formula  case  theory  remark  kinetic isotope effect on the forward rate, hydrogen over deuterium (at 125 °C)  kinetic isotope effect on the forward rate, hydrogen over deuterium (at 400 °C)  kinetic isotope effect on the reverse rate, hydrogen over deuterium (at 125 °C)  kinetic isotope effect on the reverse rate, hydrogen over deuterium (at 400 °C)
vacant O site near the boundary between non-crystalline HfO2 and non-crystalline SiO2  1.3 Å into the amorphous HfO2 from interface 2, total charge 0, reaction: the O vacancy + H2 → 2 H on its cations  r2SCAN + harmonic transition-state theory  one path at one site in one model; only H's modes are counted; no tunnelling; not checked against measurements  2.1  1.9  1.2  1.3